Simulation summary

Compound  Space group  Functional  Result
TaAlB  Cmcm  HSE06  density of states within about 0.4 eV of the Fermi level 0.260 states/eV per atom
In$_{3}$Ga$_{2}$As$_{4}$Bi  R3m  r²SCAN  volume 28.0 Å³/atom